According to r2SCAN with half a core hole, an O atom (neighbours Ga at 1.81 Å (which has 4 O), Ga at 1.86 Å (4 O), Zn at 1.97 Å (4 O)) in amorphous In-Ga-Zn oxide (In:Ga:Zn = 1:3:2) (defect-free, quenched sample 6, 1 eV broadening, energy scale calibrated to ZnO's measured peak) (remark: such values missed their lab check; a learned potential made the glass) has an O K-edge absorption onset at a cross section of 0.25 Mb of 533.00 eV, a centre of gravity of the oxygen K-edge X-ray absorption spectrum over 528–548 eV of 539.12 eV and an O K-edge absorption peak energy (single peak) of 537.0 eV.
At the r2SCAN+rVV10 level, an antiparallel bilayer of GaSe-type InTe in AbbA AccA stacking (site order: bottom to top, uppercase = anion) (remark: not checked against measurements) shows a relative stacking energy (reference: AbbA BaaB) of 96.20 meV per unit cell and a vertical distance between the nearest atomic planes of adjacent layers of 4.248 Å.
At the BEEF-vdW on rev-vdW-DF2 geometries level, an ordered monolayer of the carboxylic acid C12H25NO2 (R-COOH → RCOO* + ½ H2, R = 11-aminoundecyl) on bare (110) surface of RuAl (surface density 5.32 molecules per nm², 2 in each cell) (remark: this kind of calculation missed its lab check; r2SCAN+rVV10's magnetism here may be an artefact; such changes were mostly too negative) shows a WF shift vs. uncoated substrate of -1.78 eV.
At the RPBE//r2SCAN+rVV10 level, the reaction AlCH3(g) → AlCH3* (adsorption of a growth species) on H-terminated InN(000-1) (fractional H surface coverage 0.75, slab supercell with 1.30 nm² surface area per side) (remark: not checked against measurements; a bond of the slab itself opens) shows an adsorption energy Ead (more negative means stronger binding) of -2.02 eV.
At the rev-vdW-DF2//r2SCAN+rVV10 level, the ligand transfer F* + GeCl4 → Cl* + GeFCl3, which hands Cl to a top Sn atom (originally bonded to 6 F) on (001) SnF4 (cell area 1.65 nm²) (remark: r2SCAN+rVV10 missed its lab check on barriers) shows an activation energy from the adsorbed state of 0.84 eV, an ETS relative to the separated reactants of 0.58 eV, an energy barrier of the back reaction from the adsorbed products of 1.16 eV and an effective barrier including desorption, defined as the largest rise from any state to a later state of 0.84 eV.
According to LAK with a full core hole on r2SCAN geometries, an O atom (neighbours Ga at 1.80 Å (which has 4 O), Ga at 1.82 Å (5 O), Zn at 2.09 Å (5 O); 3.04 Å from the defect) at an O vacancy (charge +2; the missing O was bonded to 3 Ga; nearest metals Ga at 2.6 Å, Ga at 2.7 Å, Ga at 2.8 Å, Ga at 3.0 Å and Ga at 3.4 Å) in a-Ga-Zn-O (cation ratio Ga:Zn = 5:1) (remark: such values missed their lab check; a learned potential made the glass) has an O K-edge NEXAFS onset shift referenced to the same atom without the defect of -0.42 eV and an O K-edge absorption centroid shift relative to the same atom without the defect of 0.38 eV.
At the RPBE//rev-vdW-DF2 level, the reaction SiI2OCH3* → CH3O* + SiI2* on Si-terminated HfSi(210) (axes b < c < a) shows an activation barrier relative to the adsorbed reactant of 0.56 eV.
According to r2SCAN molecular dynamics, one impact of a neutral 25 eV Kr atom on clean (100) surface of TiN (along the surface normal, projectile path 1.08 Å from N at the top and 1.12 Å from Ti 0.2 Å down from the top, 0 K slab, depths from the highest atom of the host, negative above it) (remark: one trajectory, not a mean) has a depth z of the projectile 1.3 fs into the simulation of -4.05 Å, a depth z of the projectile 9.8 fs into the simulation of -3.40 Å, a depth z of the projectile 18.4 fs into the simulation of -2.75 Å, a depth z of the projectile 27.1 fs into the simulation of -2.10 Å, a depth z of the projectile 36.4 fs into the simulation of -1.46 Å and a depth z of the projectile 43.3 fs into the simulation of -1.09 Å.
According to r2SCAN+rVV10//rev-vdW-DF2, the reaction CHCC* → CCC* + H* on Al-terminated D023-ZrAl3(110) (remark: not checked against measurements) has a ΔE_rxn (species adsorbed separately) of -0.30 eV.
According to HSE06, C_3≡C• dangling bond near the interface of SiO2 on diamond(111) (0.9 Å into the diamond from interface 1) (remark: one site in one model; this method failed its lab check on Si and SiC) has a (0/-1) charge transition level above the VBM of amorphous SiO2 of 6.86 eV and a CTL (0/-1) depth below the a-SiO2 CBM of 0.61 eV.
According to r2SCAN, a C vacancy near the interface of SiO2 on the polar faces of 4H-SiC (model 3) (0.7 Å into the 4H-SiC from interface 2, the C face, (000-1), of 4H-SiC against SiO2, at a site bonded to 4 Si) (remark: one site in one model; the defect moves or rebonds away from this site; includes a wider rearrangement of the stack; the same calculation in HSE06 missed its lab check) has an effective correlation energy U_eff at charge state 0 of 6.15 eV and an effective correlation energy U_eff at charge state -1 of -2.32 eV.
According to PBEsol ΔSCF on r2SCAN+rVV10 geometries, an O atom (bonded to H and C, and to Si of the surface) of intact adsorbed EtOH on bare (11-20) face of 4H-SiC (adsorbate coverage of 0.93 per nm²) (remark: not checked against measurements; at best metastable, as a reacted form is lower) has an O 1s CLS vs. O bonded to H and C in gas-phase ethanol of 0.31 eV.
According to rev-vdW-DF2, an ordered monolayer of the thiol C6H5F9S (R-SH → RS* + ½ H2, R = 1H,1H,2H,2H-perfluorohexyl) on bare Rh(111) (remark: this kind of calculation missed its lab check) has a surface density that minimises the energy per adsorbed molecule (2.3, 2.68 and 3.22 compared) of 2.68 molecules/nm².
At the binary-encounter-Bethe (BEB) theory on Hartree-Fock orbitals with an ωB97M-V threshold level, gaseous AsFBr (name: bromofluoroarsenic) (remark: this method missed its lab check) shows a peak total electron-impact ionisation cross-section of 8.08 Å².
According to LC-ωPBE-D3(BJ)/SMD//B3LYP-D4, the aqueous cleavage of the Si-N bond of Si(OH)3-NH2 (a cluster model of silicon nitride) by OH⁻ (6 further explicit waters, etchant at 1 mol/L, associative path) (remark: this method missed its lab check; ωB97M-V's Si-N barriers are far below those from measured etch rates) has an effective activation Gibbs energy at 25 °C (maximum rise above the lowest preceding minimum, reactants included) of 46.6 kJ mol⁻¹ and a log10 of the pseudo-first-order Eyring rate constant per bond in s⁻¹ at 25 °C and 1 mol/L etchant of 4.6.
At the r2SCAN+rVV10//rev-vdW-DF2 level, the reaction Ta(CH3)2(NH2)Cl2* + H* → Ta(CH3)(NH2)Cl2* + CH4* on N-terminated ε-TaN(10-11) (remark: this method puts whole depositions too far uphill; a bond is so stretched that an adsorbate may be little more than its pieces) shows a ΔE_rxn (species adsorbed separately) of 0.08 eV.
According to r2SCAN, diffusion of Ge in bulk bcc Mo (remark: this method missed its lab check) has an Em of the substitutional Ge–Mo vacancy pair of 1.52 eV.
According to RPBE//rev-vdW-DF2, the reaction Ir(EtCp)(cod)* → Ir(cyclo[C(CHCH3)CHCHCHCH])(cod)* + H* on Ir(211) (cod: 1,5-cyclooctadiene) (remark: an adsorbate's ring lies on the surface, and has nearly left its metal) has an activation barrier relative to the adsorbed reactant of 0.81 eV.
According to HSE06, a missing oxygen atom near the interface of o-HfO2(100) on a-SiO2 (5.7 Å from interface 1 in a-SiO2, coordinated by 2 Si) (remark: one site in one model; a metastable level; includes a wider rearrangement of the stack; not converged with the cell's size; this method missed its lab check) has a Fermi energy, from the orthorhombic HfO2 VBM, at which charge states 0 and -1 are equally stable of 5.59 eV, a (0/-1) defect level below EC of o-HfO2 of 0.44 eV, a (0/-1) charge transition level above the VBM of amorphous SiO2 of 6.06 eV, a CTL (0/-1) depth below the a-SiO2 CBM of 1.41 eV, a Fermi energy, from the orthorhombic HfO2 VBM, at which charge states -1 and -2 are equally stable of 4.94 eV and a (-1/-2) defect level below EC of o-HfO2 of 1.09 eV.
According to ωB97M-V/SMD//B3LYP-D4 with no outer waters, the aqueous conversion of [Mn(C2H4NO2)2(H2O)2] (distorted octahedral, sextet, ligand bound by 2 amine N and 2 carboxyl O) to [Mn(C2H4NO2)2(H2O)3] (octahedral, sextet, ligand bound by 1 amine N and 2 carboxyl O) (balanced by liquid water; ligand, in any protonation state: glycinate) (remark: not checked against measurements) has a standard free energy change ΔG° at 25 °C of 19.8 kJ mol⁻¹.
According to optB86b-vdW on r2SCAN geometries, substitutional manganese (Mn_Ta) in tetragonal Ta [P42/mnm] (lowest-energy inequivalent site) has an atomic magnetic moment of manganese of 1.34 μB.
According to LAK on r2SCAN geometries, heavily B-doped diamond (Fd-3m, doping concentration 1.4 × 10²¹ cm⁻³, 0.781% of C lattice sites) (periodic neutral impurities, r2SCAN lattice of the undoped host, spin-orbit coupling neglected) (remark: the same calculation in HSE06 missed its lab check) has a hole optical effective mass of 0.513 mₑ and a Drude plasma frequency of 1.93 eV.
According to harmonic transition-state theory on rev-vdW-DF2, decomposition of adsorbed CCHCHCHC to adsorbed CHCHCHC and adsorbed atomic carbon on the Pt(111) surface (remark: this method missed its lab check on barriers; the barrier may be too low, as DFT didn't follow the whole path) has a log10(k1/s⁻¹), forward step, T = 200 °C of -4.7, a log10(k1/s⁻¹), forward step, T = 300 °C of -1.7, a log10(k1/s⁻¹), forward step, T = 400 °C of 0.4 and a log10 of the reverse rate constant in s⁻¹ at 300 °C, per site at unit coverages of 4.1.
According to harmonic transition-state theory on r2SCAN+rVV10//rev-vdW-DF2, the reaction AlI3* + CuCl* → AlClI3* + Cu* on Al/Cu-terminated η2-CuAl(001) (axes b < c < a) (remark: the same calculation in rev-vdW-DF2 missed its lab check on barriers; the barrier may be too low, as DFT didn't follow the whole path) has a log10 of the forward rate constant in site⁻¹ s⁻¹ at 200 °C and unit coverages of 8.0, a log10 of the forward rate constant in site⁻¹ s⁻¹ at 300 °C and unit coverages of 8.9, a log10 of the forward rate constant in site⁻¹ s⁻¹ at 400 °C and unit coverages of 9.6 and a log10 of the reverse rate constant in s⁻¹ at 300 °C, per site at unit coverages of 13.1.
According to transition-state theory on r2SCAN+rVV10 with PBEsol's prefactor, Co adatom at a close-packed V(110) step (remark: this method missed its lab check on barriers; the adatom is metastable, as it's lower once it enters or rearranges the surface; the program warned about an electronic state; functionals disagree on its spin) has a hopping rate per path for step descent at 25 °C of 3.3e-10 s⁻¹, a hopping rate per path for step descent at 100 °C of 8.5e-06 s⁻¹, a hopping rate per path for step descent at 250 °C of 0.90 s⁻¹ and a hopping rate per path for step descent at 400 °C of 550 s⁻¹.
At the HSE06 level, Au on Ti's site in tetragonal PbTiO3 [P4mm] (remark: spin-orbit coupling matters here, and is left out; less sure for a partly filled d or f shell; a charge may not be stable; the host's gap is unsure) shows a (+1/0) CTL above the VBM of 0.23 eV, a (+1/0) CTL below the CBM of 2.88 eV, a (0/-1) CTL above the VBM of 0.29 eV and a (0/-1) CTL below the CBM of 2.83 eV.
According to r2SCAN+rVV10 on rev-vdW-DF2 geometries, an ordered monolayer of the carboxylic acid C11H5F17O2 (R-COOH → RCOO* + ½ H2, R = 1H,1H,2H,2H-perfluorodecyl) on bare (110) surface of NiAl (remark: not checked against measurements; a small difference, which magnifies errors) has an energy change per molecule added on taking the packing density from 2.47 to 2.89 per nm² (negative if energy is released) of -3.0 eV and an energy change per molecule added on taking the packing density from 2.89 to 3.46 per nm² (negative if energy is released) of -2.1 eV.
At the HSE06 ΔSCF on r2SCAN+rVV10 geometries level, a Cl atom (bonded to N of the surface) of reacted Cl2 (split into Cl (on Hf) and Cl (on N)) on monoclinic HfO2(001) after amination, with bridge-bonded NH2 at 3.8 nm⁻² and bridge-bonded OH at 3.8 nm⁻² (adsorbate coverage of 0.95 per nm²) (remark: not checked against measurements; the surface is metastable, as it has a lower form; other products may be lower; less sure, as electrons probably drifted into a level that the hole pulls down) shows a chemical shift ΔEb of the chlorine 2p3/2 binding energy relative to chlorine bonded to chlorine in Cl2 vapour of -3.43 eV.
At the r2SCAN level, a Si dangling bond (backed by two Si and one O) with added NH2 near the interface of La-doped HfO2/SiO2 on Si(001) (0.4 Å deep in Si, interface 4, bottom Si(001)/SiO2 interface) (remark: one site in one model; the site was built around H, so may be tight; a lower structure may be missing; its depth differs with its charge; not checked against measurements) shows an energy released on binding a free NH2 radical (positive if bound), charge 0 throughout of 4.37 eV, a binding energy (bound if positive) w.r.t. the free NH2 radical, p-type limit with EF at the VBM of Si of 4.37 eV, a passivation energy relative to a free NH2 radical (positive for binding), mid-gap Fermi level in Si of 4.37 eV and a binding energy of NH2 relative to the free radical (positive = bound), Fermi energy at the Si conduction band edge of 4.37 eV.
At the r2SCAN level, sodium hopping between interstitial positions in cubic WN [Pm-3m] (remark: not checked against measurements) shows a 3D migration barrier of 6.84 eV and a solution energy at the highest saddle point, relative to bulk Na of 7.58 eV.
At the r2SCAN+rVV10 level, wurtzite GaN with Zn on 25% of the cation sites and Sn on 25% of the cation sites (stress-free, one quasi-random Ga24Zn12Sn12N48 cell, single domain) (remark: this method missed its lab check; the gap is narrow, which makes responses unsure) shows a piezoelectric strain coefficient d33 of 4.6 pm/V, a piezoelectric strain coefficient d31 of -2.3 pm/V, a piezoelectric strain coefficient d15 of -4.9 pm/V and an effective thin-film piezoelectric constant d33,f, clamped in plane, along c of 3.21 pm/V.
At the r2SCAN level, an O atom (bonded to 2 Ga and 1 Zn; 2.91 Å from the defect) at an O vacancy holding two H (charge +2; as one H on metal and a hydroxyl; the missing O was bonded to 1 Ga and 3 Zn; nearest metals Ga at 1.6 Å, Zn at 2.1 Å, Zn at 2.1 Å, Zn at 2.6 Å and In at 3.4 Å) in amorphous 1:3:6 indium-gallium-zinc oxide (remark: such values missed their lab check; a learned potential made the glass) shows a nuclear quadrupole coupling constant C_Q of ¹⁷O of 4.77 MHz and a ηQ of 0.81.